an unsupported 6-cation-layer Hf0.5Zr0.5O2 (101) slab cleaved from the tetragonal P42/nmc phase (indexed on a 3.6 × 3.6 × 5.2 Å cell, Hf and Zr in alternate planes, with 2 H2O taken up on each face, doped with 2 La for Hf and 1 O vacancy per 45 Å² cell, dopants in the middle layers) was studied in r²SCAN+rVV10 (remark: not checked against measurements; the doped film is only metastable; sensitive to the arrangement of H; its sign can depend on which middle layer the dopants took), where its dopant-induced change in the vacuum energy difference across the slab (surface with higher E_vac before doping minus the opposite surface) equals -0.04 eV.